Calculated properties

FePd4Co4 in C2/m; PBEsol; cell volume per atom 12.6 Å^3/atom
Ag2HgSiS2Se2 in C2; PBEsol; cell volume per atom 23.2 Å^3/atom
AuGaO2 in P63/mmc; r2SCAN; cell volume per atom 12.1 Å^3/atom
Rh3Pt4 in Immm; SevenNet-l3i5 (machine-learned potential); cell volume per atom 15.1 Å^3/atom